Calculated properties

Compound & Case & Theory & Remark & Result \\
\hline
InGaZnO₄ in a low-density amorphous state at 5.53 g/cm³ & O atom (bonded to 2 In and 2 Zn; 3.30 Å from the defect) at an O vacancy (charge +2; the missing O was bonded to 3 In; nearest metals In at 2.3 Å, In at 2.4 Å, In at 3.0 Å, Ga at 3.5 Å and In at 3.6 Å) & DFT (r2SCAN) & not checked against measurements; a learned potential made the glass; includes a lasting rearrangement of the glass; without the cell's charged background, about 0.2 eV higher per unit of positive charge; with the core hole its sign may differ & O 1s binding energy shift in the initial-state approximation, relative to the O mean in the pristine film 0.62 eV; initial-state O 1s core-level binding energy shift relative to the same atom in the defect-free structure 0.42 eV \\
methyl-terminated amorphous SiO₂ with residual OH (2.8 Si-CH₃ and 1.4 OH per nm²), a model of SiOCH & reaction O-H* + Ru(EtCp)2 → O-Ru(EtCp)* + EtCpH (Ru(EtCp)2 = bis(ethylcyclopentadienyl)ruthenium) at a full inhibitor layer of butanoic acid (bound by nPrCOOH + OH* → C4H7O2* + H2O; 0.7 per nm²), 1.45 nm² cell, gas at 10 Pa & transition-state theory on ωB97M-V//r2SCAN+rVV10 & not checked against measurements; one patch of a glass that a learned potential made; the slab may have a lower form; with estimated vibrations & Arrhenius activation energy E_a with the adsorbed state as initial state, T = 250 °C 2.64 eV; log10 of the surface reaction rate constant relative to the adsorbed state, k in s⁻¹, T = 250 °C -12.2; log10 of the backward rate constant (s⁻¹) at 250 °C 7.1; −k_B d ln k_des/d(1/T) of the gaseous product at 250 °C 1.26 eV; common logarithm of k_des in s⁻¹ for the volatile product at 250 °C 7.1; lg of the reactive collision probability at the surface at 250 °C -24.3 \\